transition-state theory with Eckart tunneling on ωB97M-V//ωB97X-D3(BJ) gives the gas-phase oxidative addition Ru(C2H5)Cp(CO) + H2 → RuH2(C2H5)Cp(CO) (remark: this method missed its lab check on rates; part of the path wasn't followed, so the barrier may be higher; a lower saddle may exist; one step's saddle wasn't found in DFT; may be far slower at low pressure) a log10 k$_{HPL}$ at 100 °C (k in cm³/molecule/s) of -18.7, a log10 k$_{HPL}$ at 200 °C (k in cm³/molecule/s) of -16.8, a log10 k$_{HPL}$ at 300 °C (k in cm³/molecule/s) of -15.6 and a log10 k$_{HPL}$ at 400 °C (k in cm³/molecule/s) of -14.7. transition-state theory with Eckart tunneling on PW6B95-D3(BJ)//ωB97X-D3(BJ) gives gas-phase silyl group transfer between SnCl$_{4}$ and SiH$_{2}$Cl$_{2}$ producing Sn(SiHCl$_{2}$)Cl$_{3}$ and HCl (remark: not checked against measurements) a log10 k$_{HPL}$ at 100 °C (k in cm³/molecule/s) of -41.9, a log10 k$_{HPL}$ at 200 °C (k in cm³/molecule/s) of -36.1, a log10 k$_{HPL}$ at 300 °C (k in cm³/molecule/s) of -32.2 and a log10 k$_{HPL}$ at 400 °C (k in cm³/molecule/s) of -29.5. transition-state theory with Eckart tunneling on ωB97M-V//ωB97X-D3(BJ) predicts that the gas-phase reaction Ru(chd)(CO)2 + Si(OH)(NH2)3 → RuH(OSi(NH2)3)(chd)(CO)2 (second reactant: a molecular model of a silanol on nitride; surface modeled: silicon nitride; chd: 1,3-cyclohexadiene) (remark: not checked against measurements; part of the path wasn't followed, so the barrier may be higher) has a log10 k$_{HPL}$ at 100 °C (k in cm³/molecule/s) of -26.9, a log10 k$_{HPL}$ at 200 °C (k in cm³/molecule/s) of -24.7, a log10 k$_{HPL}$ at 300 °C (k in cm³/molecule/s) of -23.3 and a log10 k$_{HPL}$ at 400 °C (k in cm³/molecule/s) of -22.2. transition-state theory with Eckart tunneling on PW6B95-D3(BJ)//ωB97X-D3(BJ) gives the gas-phase reaction H2O + cyclo[OSiH2OSiH2OSiH2] → HOSiH2OSiH2OSiH2OH (second reactant: a molecular model of a siloxane ring of three Si; surface modeled: silica) (remark: not checked against measurements) a log10 k$_{HPL}$ at 100 °C (k in cm³/molecule/s) of -27.8, a log10 k$_{HPL}$ at 200 °C (k in cm³/molecule/s) of -24.6, a log10 k$_{HPL}$ at 300 °C (k in cm³/molecule/s) of -22.5 and a log10 k$_{HPL}$ at 400 °C (k in cm³/molecule/s) of -21.0. transition-state theory with Eckart tunneling on ωB97M-V//ωB97X-D3(BJ) predicts that the metathesis reaction SiCl(CH$_{3}$)$_{3}$ + AlH$_{3}$ → SiHCl(CH$_{3}$)$_{2}$ + AlH$_{2}$(CH$_{3}$) in the gas phase (remark: not checked against measurements) has a log10 k$_{HPL}$ at 100 °C (k in cm³/molecule/s) of -27.6, a log10 k$_{HPL}$ at 200 °C (k in cm³/molecule/s) of -24.7, a log10 k$_{HPL}$ at 300 °C (k in cm³/molecule/s) of -22.8 and a log10 k$_{HPL}$ at 400 °C (k in cm³/molecule/s) of -21.4. transition-state theory with Eckart tunneling on PBE0-D3(BJ)//ωB97X-D3(BJ) predicts that the gas-phase oxidative addition RhCl(PF3)2 + SiH2Cl2 → Rh(SiH2Cl)Cl2(PF3)2 (remark: the same calculation in ωB97M-V missed its lab check on rates; overstated, as the saddle lies below the reactants; may be far slower at low pressure) has a log10 k$_{HPL}$ at 100 °C (k in cm³/molecule/s) of -10.5, a log10 k$_{HPL}$ at 200 °C (k in cm³/molecule/s) of -11.6, a log10 k$_{HPL}$ at 300 °C (k in cm³/molecule/s) of -12.3 and a log10 k$_{HPL}$ at 400 °C (k in cm³/molecule/s) of -12.8. transition-state theory with Eckart tunneling on ωB97M-V//ωB97X-D3(BJ) predicts that the gas-phase formation of TiCl$_{4}$ and CH$_{4}$ from Ti(CH$_{3}$)Cl$_{3}$ and HCl by protonolysis (remark: this method missed its lab check on rates) has a log10 k$_{HPL}$ at 100 °C (k in cm³/molecule/s) of -22.6, a log10 k$_{HPL}$ at 200 °C (k in cm³/molecule/s) of -20.7, a log10 k$_{HPL}$ at 300 °C (k in cm³/molecule/s) of -19.4 and a log10 k$_{HPL}$ at 400 °C (k in cm³/molecule/s) of -18.5. transition-state theory with Eckart tunneling on PBE0-D3(BJ)//ωB97X-D3(BJ) gives the gas-phase abstraction Rh(acac)(cod) + H → Rh(CH3C(O)CHC(CH2)O)(cod) + H2 (acac: acetylacetonate, cod: 1,5-cyclooctadiene) (remark: not checked against measurements) a log10 k$_{HPL}$ at 100 °C (k in cm³/molecule/s) of -12.8, a log10 k$_{HPL}$ at 200 °C (k in cm³/molecule/s) of -12.4, a log10 k$_{HPL}$ at 300 °C (k in cm³/molecule/s) of -12.1 and a log10 k$_{HPL}$ at 400 °C (k in cm³/molecule/s) of -11.8. transition-state theory with Eckart tunneling on PBE0-D3(BJ)//ωB97X-D3(BJ) predicts that the gas-phase ligand exchange Rh(CH2CHCH2)3 + SiH(CH3)3 → RhH(CH2CHCH2)2 + Si(CH2CHCH2)(CH3)3 (remark: not checked against measurements) has a log10 k$_{HPL}$ at 100 °C (k in cm³/molecule/s) of -33.0, a log10 k$_{HPL}$ at 200 °C (k in cm³/molecule/s) of -29.3, a log10 k$_{HPL}$ at 300 °C (k in cm³/molecule/s) of -26.9 and a log10 k$_{HPL}$ at 400 °C (k in cm³/molecule/s) of -25.2. transition-state theory with Eckart tunneling on ωB97M-V//ωB97X-D3(BJ) predicts that the metathesis reaction WOCl$_{4}$ + Al(CH$_{3}$)$_{3}$ → WO(CH$_{3}$)Cl$_{3}$ + Al(CH$_{3}$)$_{2}$Cl in the gas phase (remark: not checked against measurements; overstated, as the saddle lies below the reactants) has a log10 k$_{HPL}$ at 100 °C (k in cm³/molecule/s) of -11.2, a log10 k$_{HPL}$ at 200 °C (k in cm³/molecule/s) of -12.0, a log10 k$_{HPL}$ at 300 °C (k in cm³/molecule/s) of -12.6 and a log10 k$_{HPL}$ at 400 °C (k in cm³/molecule/s) of -12.9. transition-state theory with Eckart tunneling on PW6B95-D3(BJ)//ωB97X-D3(BJ) gives the metathesis reaction MoO$_{2}$Cl$_{2}$ + AlH$_{3}$ → MoH(O)$_{2}$Cl + AlH$_{2}$Cl in the gas phase (remark: not checked against measurements; in ωB97M-V at 300 °C it's limited by collisions, so only an upper bound; overstated, as the saddle lies below the reactants) a log10 k$_{HPL}$ at 100 °C (k in cm³/molecule/s) of -9.4, a log10 k$_{HPL}$ at 200 °C (k in cm³/molecule/s) of -9.3, a log10 k$_{HPL}$ at 300 °C (k in cm³/molecule/s) of -9.3 and a log10 k$_{HPL}$ at 400 °C (k in cm³/molecule/s) of -9.5. transition-state theory with Eckart tunneling on PBE0-D3(BJ)//ωB97X-D3(BJ) gives the gas-phase protolysis Ir(MeCp)(chd) + HI → Ir(chd)I + MeCpH (MeCpH: 1-methylcyclopentadiene, chd: 1,3-cyclohexadiene) (remark: the same calculation in ωB97M-V missed its lab check on rates) a log10 k$_{HPL}$ at 100 °C (k in cm³/molecule/s) of -23.9, a log10 k$_{HPL}$ at 200 °C (k in cm³/molecule/s) of -21.8, a log10 k$_{HPL}$ at 300 °C (k in cm³/molecule/s) of -20.4 and a log10 k$_{HPL}$ at 400 °C (k in cm³/molecule/s) of -19.5.